crystal	case	theory	remark	energy relative to N on the surface [eV]
subsurface N_i beneath Co/Si-terminated CoSi(100)	most favorable subsurface site in the top 2.15 Å for the most weakly adsorbed atom at a coverage of 10.3 N atoms per nm² (8 per supercell), the rest left on the surface	RPBE on rescaled rev-vdW-DF2 geometries	the same calculation in rev-vdW-DF2 missed its lab check on pure metals; metastable, as a structure with a displaced host atom lies lower; reference state: metastable, as a structure with another adatom moved lies over 1 eV lower	-0.42